Computed values

formula & system & functional & remark & lattice constant along the metal-oxygen chain axis [Å] & lattice constant along the halogen-bridged axis [Å] & thickness from atomic positions (z$_{max}$ − z$_{min}$) [Å] & metal dimerization (long minus short metal-metal distance across the halogen bridges) [Å] & in-plane 2D electric polarization [pC/m] & effective charge per metal atom averaged over the polar displacement [e] \\
\hline
an NbOI2-type monolayer of NbOCl2 & at +1% biaxial strain, relaxed from a polar start & GGA-PBEsol & not checked against measurements & 3.907 & 6.717 & 3.85 & 0.824 & 175 & 9.7 \\